First-principles data

CuSbS2 (space group R3m) / rVV10 / density of states within about 0.2 eV of the Fermi energy: 0.562 states/eV per atom / mean Fermi speed: 4.554 10⁵ m/s
monoclinic HfTiV<sub>2</sub>N<sub>4</sub> (space group P2/m) / DFT (PBEsol) / density of states within about 0.2 eV of the Fermi energy: 0.513 states/eV per atom
hexagonal WHfSe<sub>2</sub>Te<sub>2</sub> (space group P-6m2) / vdW-DF-C09 / density of states within about 0.2 eV of the Fermi energy: 0.666 states/eV per atom
Sr2RuO2S2 (space group Imm2), +2% biaxial strain in the (001) plane, other dimensions held / DFT (PBEsol) (remark: doubtful: the average over energy may be far from the value at the Fermi level itself, and can even change the other way) / density of states within about 0.2 eV of the Fermi energy: 0.538 states/eV per atom
Nb2WCN2 (space group P3m1) / RPBE / density of states within about 0.2 eV of the Fermi energy: 0.188 states/eV per atom
CoPt2NiSi2 (space group R3m), at 5 GPa / DFT (r2SCAN) / density of states within about 0.2 eV of the Fermi energy: 0.303 states/eV per atom
HfZrNbS6 (space group P3m1), -1.2% biaxial strain in the (0001) plane / DFT (LDA) / density of states within about 0.2 eV of the Fermi energy: 0.290 states/eV per atom
monoclinic TaMoAs<sub>2</sub>Cl<sub>2</sub> (space group Cm), +2.4% uniaxial strain along [001], other dimensions held / PBE+D3(BJ) / density of states within about 0.2 eV of the Fermi energy: 0.505 states/eV per atom / strain energy E<sub>s</sub>: 5.324 meV/atom / uniaxial stress (tension positive): 4.096 GPa
trigonal Cr<sub>2</sub>NbMoN<sub>4</sub> (space group P3m1), +1.5% biaxial strain in the (0001) plane, other dimensions held / DFT (PBEsol) / density of states within about 0.2 eV of the Fermi energy: 0.521 states/eV per atom / strain energy E<sub>s</sub>: 9.793 meV/atom / mean in-plane stress (negative in compression): 11.37 GPa
rocksalt AgF, +0.5% biaxial strain in the (110) plane / DFT (LDA) (remark: doubtful) / density of states within about 0.2 eV of the Fermi energy: 0.268 states/eV per atom
PtNi3Ge2Si2 (space group Pm), +2% uniaxial strain along [001] / DFT (PBE) / density of states within about 0.2 eV of the Fermi energy: 0.325 states/eV per atom
trigonal LiAg<sub>2</sub>O<sub>6</sub> (space group P321) / DFT (PBEsol) / density of states within about 0.2 eV of the Fermi energy: 0.805 states/eV per atom
alpha-NiS (space group P63/mmc) / DFT (PBE) / density of states within about 0.2 eV of the Fermi energy: 0.661 states/eV per atom / mean Fermi speed: 3.472 10⁵ m/s
rhombohedral GeSnC<sub>2</sub> (space group R3m), +2.4% uniaxial strain along [0001], other dimensions held / DFT (PBE) / density of states within about 0.2 eV of the Fermi energy: 0.102 states/eV per atom / strain energy E<sub>s</sub>: 7.247 meV/atom / uniaxial stress (tension positive): 6.199 GPa
B11 TiAg (space group P4/nmm), +1.5% uniaxial strain along [100], other dimensions held / DFT (LDA) / density of states within about 0.2 eV of the Fermi energy: 0.434 states/eV per atom / mean Fermi speed: 4.237 10⁵ m/s / strain energy E<sub>s</sub>: 2.427 meV/atom / uniaxial stress (tension positive): 3.019 GPa
tetragonal Cd<sub>5</sub>SeTe<sub>4</sub> (space group I4/mmm), +2% uniaxial strain along [110] / DFT (PBEsol) / density of states within about 0.2 eV of the Fermi energy: 0.444 states/eV per atom / strain energy E<sub>s</sub>: 2.534 meV/atom / uniaxial stress (tension positive): 1.548 GPa
cubic Ta (space group Im-3m) / revPBE / density of states within about 0.2 eV of the Fermi energy: 1.349 states/eV per atom / mean Fermi speed: 5.867 10⁵ m/s
orthorhombic TaWCr<sub>2</sub>P<sub>4</sub> (space group Amm2), at 3 GPa / rev-vdW-DF2 / density of states within about 0.2 eV of the Fermi energy: 0.440 states/eV per atom
orthorhombic NiCdGa<sub>4</sub>Bi<sub>4</sub> (space group C222) / DFT (PBEsol) / density of states within about 0.2 eV of the Fermi energy: 0.509 states/eV per atom
2H-NbS<sub>2</sub>, at 8 GPa / rSCAN / density of states within about 0.2 eV of the Fermi energy: 0.796 states/eV per atom
TiTa (space group Cmmm) / DFT (LDA) / density of states within about 0.2 eV of the Fermi energy: 1.647 states/eV per atom / mean Fermi speed: 3.858 10⁵ m/s
rhombohedral In<sub>2</sub>TeS (space group R-3m) / DFT (r2SCAN) / density of states within about 0.2 eV of the Fermi energy: 0.496 states/eV per atom / mean Fermi speed: 6.990 10⁵ m/s
Ce2BiO2 (space group I4/mmm), +3% biaxial strain in the (100) plane / SCAN (remark: doubtful: the average over energy may be far from the value at the Fermi level itself, and can even change the other way) / density of states within about 0.2 eV of the Fermi energy: 0.925 states/eV per atom
MoReTe<sub>4</sub>, sheet / WC / density of states within about 0.2 eV of the Fermi energy: 0.365 states/eV per atom